Calculated properties

r²SCAN + spin-orbit coupling run on Ba6SnNb4O18 (space group R-3m), electrons finished: 300 K Seebeck coefficient when doped to 1e+18 carriers per cubic centimeter = -751 μV/K, 300 K Seebeck coefficient when doped to 1e+19 carriers per cubic centimeter = -553 μV/K, 300 K Seebeck coefficient when doped to 1e+20 carriers per cubic centimeter = -357 μV/K, 300 K Seebeck coefficient when doped to 1e+21 carriers per cubic centimeter = -167 μV/K
HSE06 + spin-orbit coupling run on pyrochlore cadmium pyrotantalate, positive charge carriers (holes) finished: 300 K Seebeck coefficient when doped to 1e+18 carriers per cubic centimeter = 773 μV/K, 300 K Seebeck coefficient when doped to 1e+19 carriers per cubic centimeter = 574 μV/K, 300 K Seebeck coefficient when doped to 1e+20 carriers per cubic centimeter = 376 μV/K, 300 K Seebeck coefficient when doped to 1e+21 carriers per cubic centimeter = 175 μV/K